First-principles data

HSE06 on r2SCAN geometries predicts that a Ga atom (bonded to 5 O; 3.77 Å from the defect) at an O vacancy holding one H (charge +1; as H on metal; the missing O was bonded to 3 In; nearest metals In at 2.1 Å, In at 2.2 Å, In at 2.4 Å, In at 3.1 Å and In at 3.2 Å) in amorphous In-Ga-Zn oxide (In:Ga:Zn = 4:2:3) (remark: such values missed their lab check; a learned potential made the glass) has a ⁷¹Ga NMR quadrupolar coupling parameter C_Q of -24.5 MHz.
ωB97X-D3(BJ) predicts that gaseous Rh(chd)Cl (chd: 1,3-cyclohexadiene) has a dipole moment of 5.75 D.